Simulation summary

| Formula | Case | Method | Remark | NQCC C_Q for Ga-71 [MHz] | EFG asymmetry parameter η |
|---|---|---|---|---|---|
| InGaZnO4 in the amorphous state | Ga atom (bonded to 4 O; 3.71 Å from the defect) at an O vacancy holding one H (charge +1; as H on metal; the missing O was bonded to 2 In and 1 Ga; nearest metals Ga at 1.8 Å, In at 2.2 Å, In at 3.0 Å, Ga at 3.7 Å and Ga at 3.7 Å) | DFT (r2SCAN) | such values missed their lab check; a learned potential made the glass | -9.5 | 0.81 |